ordered Na$_{0.5}$Li$_{0.5}$AuBr$_{2}$ (space group #10)
functional: PBEsol
remark: doubtful
hole mass (harmonic mean over directions): 1.363 m_e

Ca3AgIn2 (space group P4/mmm), (110) surface, 10.5 Å film
functional: HSE06
theoretical band gap: 0.00 eV

ruthenium(IV) oxide (space group #205), selenium replacing ruthenium ($\mathrm{Se_{Ru}}$), 1 out of 8
functional: PBEsol
substitution energy: 2.55 eV

Zr5CdPb3 (space group P63/mcm), neutral Cd vacancy, 36-atom cell, from the pure elements
functional: PET-OMat-S (machine-learned potential)
defect formation energy: 0.57 eV